Within DD-PBE0 on HSE06 geometries, the (Y_{Al}–Zn_{Al}) defect complex in alpha-alumina (charge 0, spin 1/2, about C1 symmetry, nucleus: O with 4 Al at 1.86 to 2.00 Å, 2.48 Å from the atom with the most spin) is found to have a ¹⁷O Fermi contact term of -13.7 MHz, an anisotropic ¹⁷O hyperfine coupling constant b (A∥ = a + 2b) of -12.9 MHz and an atomic spin population (Voronoi partitioning) of 0.070 electrons. The (Al_{Hf}–W_{Hf}) defect complex in monoclinic hafnium oxide (charge -1, spin 1, about C1 symmetry, nucleus: O with 2 Hf at 2.04 to 2.11 Å and 1 W at 2.08 Å, 2.08 Å from the atom with the most spin) was studied in DD-PBE0 on HSE06 geometries, where its ¹⁷O Fermi contact term equals 1.89 MHz, its anisotropic ¹⁷O hyperfine coupling constant b (A∥ = a + 2b) equals -2.96 MHz, its oxygen-17 quadrupole coupling constant (QCC) equals -2.80 MHz and its atomic spin population (Voronoi partitioning) equals 0.081 electrons. Within r²SCAN on HSE06 geometries, the (Al_{Zr}–N_{O}) defect complex in monoclinic zirconia (space group P2_1/c) (charge +3, spin 1/2, on the O site with 3 Zr at a mean 2.09 Å, about C1 symmetry, nucleus: O with 1 N at 1.30 Å and 2 Zr at 2.18 to 2.40 Å, 1.3 Å from the atom with the most spin) (remark: in a test radical the isotropic part was over 25% off the all-electron value) is found to have a ¹⁷O Fermi contact term of -34.9 MHz and an anisotropic ¹⁷O hyperfine coupling constant b (A∥ = a + 2b) of -41.3 MHz.